formula & symmetry & theory & ΔH$_f$ [eV/atom] \\
\hline
NaFe$_3$O$_5$ & #63 & r2SCAN+U & -1.70 \\